First-principles data

MoRh$_3$ (space group Pm-3m, No. 221); DFT-PBEsol; electronic density of states near the Fermi level (within about 0.2 eV) 0.929 states/eV per atom; average Fermi velocity 3.923 10⁵ m/s; VRH shear modulus G 169.5 GPa; isotropic Young's modulus in the Voigt–Reuss–Hill (VRH) scheme 428.6 GPa; C11 477.5 GPa; C12 216.1 GPa
CuNi (space group Pm-3m, No. 221); DFT-PBEsol (remark: doubtful); bulk modulus 193 GPa
Al$_3$GaIn$_4$N$_8$ (space group Cm, No. 8); PET-MAD-S 1.6 (machine-learned potential); atomic volume 13 A^3/atom
AuHg3 (space group Pm-3m); DFT-PBE (remark: doubtful: the cell is unstable against strain in DFT); C11 49.74 GPa; C12 45.54 GPa; C44 -18.22 GPa